Calculated properties

1. Mg3Zn2Cu [Cmmm], at the lattice parameters of Mg3Au2Cu: PET-OMat-S (machine-learned potential) frequency of the lowest Γ-point optical mode (negative values denote imaginary frequencies) 26.74 cm⁻¹
2. K3AuO2 [Ibam]: DFT-LDA frequency of the lowest Γ-point optical mode (negative values denote imaginary frequencies) 61.72 cm⁻¹
3. Cs3F2Cl [P-3m1]: r2SCAN meta-GGA frequency of the lowest Γ-point optical mode (negative values denote imaginary frequencies) 42.25 cm⁻¹, average high-frequency dielectric constant 2.342, long-wavelength index of refraction (isotropic average) 1.530, signed birefringence (n_ε − n_ω) 0.013
4. Pd7Sb [Fm-3m]: SOGGA frequency of the lowest Γ-point optical mode (negative values denote imaginary frequencies) 58.72 cm⁻¹
5. Mg2CdBN3 [P63/mmc]: DFT (PBEsol) frequency of the lowest Γ-point optical mode (negative values denote imaginary frequencies) 31.21 cm⁻¹
6. ZrSi2-type HfGe2, -4.5% biaxial strain in (010), no Poisson relaxation: MACE-MPA-0 (machine-learned potential) frequency of the lowest Γ-point optical mode (negative values denote imaginary frequencies) 82.87 cm⁻¹
7. LaLuY2O6 [Pm], uniaxial strain ε = -0.5% along [100]: DFT (PBEsol) frequency of the lowest Γ-point optical mode (negative values denote imaginary frequencies) 81.08 cm⁻¹, average high-frequency dielectric constant 4.657, long-wavelength index of refraction (isotropic average) 2.158
8. Ag2TlGaSSe3 [P1]: DFT (PBEsol) frequency of the lowest Γ-point optical mode (negative values denote imaginary frequencies) 24.20 cm⁻¹
9. Ga4Al3PAs6 [R3m], -3% uniaxial strain along [0001]: r2SCAN meta-GGA frequency of the lowest Γ-point optical mode (negative values denote imaginary frequencies) 39.16 cm⁻¹
10. Cu2GeS2Te [Imm2], uniaxial strain ε = +1% along [010]: r2SCAN meta-GGA frequency of the lowest Γ-point optical mode (negative values denote imaginary frequencies) 66.46 cm⁻¹
11. Ti2VMoC4 [P2/m]: PET-MAD-S 1.6 (machine-learned potential) frequency of the lowest Γ-point optical mode (negative values denote imaginary frequencies) 93.94 cm⁻¹
12. Rb3TeO3F3 [R3], on the lattice of Cs3TeO3F3: r2SCAN meta-GGA frequency of the lowest Γ-point optical mode (negative values denote imaginary frequencies) 54.87 cm⁻¹, average high-frequency dielectric constant 2.253, long-wavelength index of refraction (isotropic average) 1.501, signed birefringence (n_ε − n_ω) -0.015